At the r2SCAN meta-GGA level, ZnCaGe (space group P6_3/mmc) shows an interband imaginary permittivity ε″ at 3 eV of 9.2 and an interband imaginary permittivity ε″ at 5 eV of 7.4.